Computed values

Bi₂GeSe₆Si (space group No. 157) was studied in HSE06+D3(BJ), where its electron effective mass equals 0.28 m0.
B₂C₈HgN₈ (space group No. 164) was studied in r2SCAN+D3(BJ), where its electron effective mass equals 1.34 m0.